DFT results

## SrAu2 in P6/mmm, biaxial ε_∥ = -0.5%, (0001) plane
PBE+D3(BJ) results
lowest optical phonon frequency at Γ (imaginary shown as negative): 50.14 cm-1

## Se in P3121, biaxial ε_∥ = +1.5%, (0001) plane
PBE+D3(BJ) results
a-axis length: 4.104 angstrom
lattice parameter c: 5.091 angstrom
D_calc: 5.297 g/cm^3
mean NN distance: 2.437 angstrom
minimum first-shell coordination distance d_min of Se: 2.437 angstrom
longest Se bond length in the first coordination shell: 2.437 angstrom
experimental value: unstrained Se (hexagonal, P3121): a = 4.36 Å (298 K); unstrained Se (α, blue, hexagonal, P3121): density 4.79 g/cm³ (293 K)